Simulation summary

reaction Ru(PhEt)(chd)* → Ru(chd)* + PhEt* on Ru(10-15) precovered with 5.9 CO per nm², 1.69 nm² cell, PhEt: ethylbenzene, chd: 1,3-cyclohexadiene
functional: RPBE//rev-vdW-DF2
ETS relative to the gas-phase reactant: 0.56 eV

reaction Ni(tmeda)Cl2* → Ni(CH3N(CH2)CH2CH2N(CH3)CH3)Cl2* + H* on Ni/Si-terminated NiSi(111) precovered with 7.8 Ni per nm², 1.54 nm² cell, tmeda: tetramethylethylenediamine
functional: optB88-vdW//rev-vdW-DF2
remark: the same calculation in rev-vdW-DF2 missed its lab check on clean surfaces' barriers
ETS relative to the gas-phase reactant: -1.75 eV

HCHO* decomposition to HCO* and H* on the (111) face of rhodium carrying 1.9 acetylacetonate groups per square nanometer, 1.57 nm² cell, acac: acetylacetonate
functional: optB88-vdW//rev-vdW-DF2
remark: the same calculation in rev-vdW-DF2 missed its lab check on clean surfaces' barriers; any barrier to entering the layer is left out
ETS relative to the gas-phase reactant: -0.93 eV

BH₂OC(CH₃)(CHC(CH₃)(O))* → acac* + BH₂* on Ir(100), acac: acetylacetonate
functional: RPBE//rev-vdW-DF2
remark: the barrier may be far too high, as the path may not begin at the reactant's lowest pose; a reactant or product has no intact minimum; further bonds break past the saddle
ETS relative to the gas-phase reactant: 0.85 eV

decomposition of surface-bound MoO₂Br₂ to surface-bound MoO₂Br and Br on Mo(110) with 10.7 coadsorbed CO per nm², supercell area of 1.12 nm²
functional: r2SCAN+rVV10//rev-vdW-DF2
remark: the same calculation in rev-vdW-DF2 missed its lab check on clean surfaces' barriers; the saddle has no imaginary mode on a rigid slab; any barrier to entering the layer is left out
ETS relative to the gas-phase reactant: -1.45 eV

SiCl₃–H bond-breaking step SiHCl₃* → SiCl₃* + H* on Si-terminated t-WSi₂(112) with 9.6 CO nm⁻² preadsorbed, supercell area of 1.24 nm²
functional: optB88-vdW//rev-vdW-DF2
remark: the same calculation in rev-vdW-DF2 missed its lab check on clean surfaces' barriers; the layer has a lower arrangement that the search missed; the barrier may be far too high, as the path may not begin at the reactant's lowest pose; the saddle has no imaginary mode on a rigid slab; a structure isn't fully relaxed; the surface itself rearranges; counts from the reactant's rearranged layer; the top may be too high, as its layer is in a higher form than the reactant's; the search may have missed a lower arrangement of the layer; may include a further rebuilding of the surface; the layer is metastable; the saddle is mainly another motion than the bond's breaking
ETS relative to the gas-phase reactant: 1.08 eV
ΔETS relative to the clean surface (gas-phase reference for both): 1.07 eV

reaction Ni(iPr-amd)2* → Ni(iPr-amd)* + iPr-amd* on Al/Ni-terminated NiAl(110) precovered with 8.5 H per nm², 1.64 nm² cell, iPr-amd: N,N'-diisopropylacetamidinate
functional: r2SCAN+rVV10//rev-vdW-DF2
remark: the same calculation in rev-vdW-DF2 missed its lab check on clean surfaces' barriers; the barrier may be far too high, as the path may not begin at the reactant's lowest pose; the surface itself rearranges; any barrier to entering the layer is left out; DFT didn't follow the whole path
ETS relative to the gas-phase reactant: -1.12 eV

reaction Ru(Me-amd)2(CO)2* → Ru(CH3NC(CH3)NCH2)(Me-amd)(CO)2* + H* on Al-terminated RuAl(100) precovered with 2.5 CH3 per nm², 1.61 nm² cell, Me-amd: N,N'-dimethylacetamidinate
functional: r2SCAN+rVV10//rev-vdW-DF2
remark: the same calculation in rev-vdW-DF2 missed its lab check on clean surfaces' barriers; the barrier may be far too high, as the path may not begin at the reactant's lowest pose; any barrier to entering the layer is left out
ETS relative to the gas-phase reactant: -1.19 eV

splitting of SiH₃N(CH₃)₂* into N(CH₃)₂* and SiH₃* on the silicon-terminated (101̄2) face of TaSi₂ already carrying 17.7 adsorbed tantalum atoms per square nanometer, supercell area of 1.53 nm²
functional: optB88-vdW//rev-vdW-DF2
remark: the same calculation in rev-vdW-DF2 missed its lab check on clean surfaces' barriers; the layer has a lower arrangement that the search missed; further bonds break past the saddle
ETS relative to the gas-phase reactant: -3.30 eV